Computed values

compound  system  functional  remark  initial-state chemical shift of the Zn 1s binding energy from its mean in the defect-free film [eV]  Zn 1s binding energy shift in the initial-state approximation, relative to the same atom without the defect [eV]
amorphous InGaZnO<sub>4</sub> cooled from the melt at 3 K/ps  Zn atom (bonded to 3 O and 1 H; to 4 O without the defect; 1.71 Å from the defect) at an O vacancy holding two H (charge 0; as two H on metals; the missing O was bonded to 1 In, 1 Ga and 2 Zn; nearest metals Ga at 1.9 Å, Zn at 2.2 Å, In at 2.4 Å, Zn at 2.5 Å and Ga at 3.5 Å)  DFT-r2SCAN  not checked against measurements; a learned potential made the glass; with the core hole its sign may differ  0.41  0.43